Q: What does r2SCAN+rVV10 give for Na3As [Cmcm]?
A: The calculated E_gap is 0.18 eV.

Q: What does DFT-r2SCAN give for Ni2InSb [P-6m2]?
A: The magnetic moment is 0.00 Bohr magnetons per atom.

Q: What does DFT-r2SCAN give for Na6Sr4CaCdIn6O18 [C2]?
A: The crystallographic density Dx is 5.57 g/cm^3 and the cohesion energy is 4.42 eV atom⁻¹.

Task: estimate the DFT-r2SCAN result for the (021) surface plane of Cs16Rb8La8H4OF42 [P1].
Answer: E_surf 0.25 J/m2